DFT results

Within HSE06, MgO12V5 (P1, #1) (remark: the magnetic order is undecided) is found to have a net magnetic moment of 0.17 μB/atom.